{"formula": "rhombohedral TlFe3(SO4)2(OH)6", "sg": "R-3m", "xc": "PBEsol+DMFT at 600 K, paramagnetic", "largest DMFT instantaneous on-site magnetic moment (z component) [μ_B]": 4.75, "DMFT long-time local moment along one axis in the paramagnetic state, maximum over sites [μ_B]": 4.72, "PM-phase electronic gap within DMFT [eV]": 3.44}
{"formula": "pyrochlore Y2Ru2O7", "xc": "r²SCAN+DMFT at 600 K, paramagnetic", "largest DMFT instantaneous on-site magnetic moment (z component) [μ_B]": 2.03, "DMFT long-time local moment along one axis in the paramagnetic state, maximum over sites [μ_B]": 1.62, "PM-phase electronic gap within DMFT [eV]": 0.0}
{"formula": "tetragonal Mn4OF6", "sg": "P42/nmc", "xc": "PBEsol+DMFT at 600 K, paramagnetic", "largest DMFT instantaneous on-site magnetic moment (z component) [μ_B]": 4.92, "DMFT long-time local moment along one axis in the paramagnetic state, maximum over sites [μ_B]": 4.91, "PM-phase electronic gap within DMFT [eV]": 4.87}
{"formula": "Cs7Ni4F15", "sg": "P21/c", "xc": "r²SCAN+DMFT at 600 K, paramagnetic", "largest DMFT instantaneous on-site magnetic moment (z component) [μ_B]": 1.95, "DMFT long-time local moment along one axis in the paramagnetic state, maximum over sites [μ_B]": 1.94}
{"formula": "tetragonal LiMn4N4", "sg": "I4/m", "xc": "PBEsol+DMFT at 600 K, paramagnetic", "largest DMFT instantaneous on-site magnetic moment (z component) [μ_B]": 3.23, "DMFT long-time local moment along one axis in the paramagnetic state, maximum over sites [μ_B]": 2.80, "band gap of the paramagnetic state from DMFT [eV]": 0.0}
{"formula": "monoclinic KCuPO4·H2O", "sg": "P21/c", "xc": "PBEsol+DMFT at 600 K, paramagnetic", "largest DMFT instantaneous on-site magnetic moment (z component) [μ_B]": 0.94, "long-time μ_loc (DMFT) [μ_B]": 0.86}
{"formula": "triclinic Na2Cu5Si4O14", "sg": "P-1", "xc": "PBEsol+DMFT at 600 K, paramagnetic", "largest DMFT instantaneous on-site magnetic moment (z component) [μ_B]": 0.95, "DMFT long-time local moment along one axis in the paramagnetic state, maximum over sites [μ_B]": 0.88}
{"formula": "orthorhombic Y2Cu2O5", "sg": "Pnma", "xc": "PBEsol+DMFT at 600 K, paramagnetic", "largest DMFT instantaneous on-site magnetic moment (z component) [μ_B]": 0.94, "DMFT long-time local moment along one axis in the paramagnetic state, maximum over sites [μ_B]": 0.84}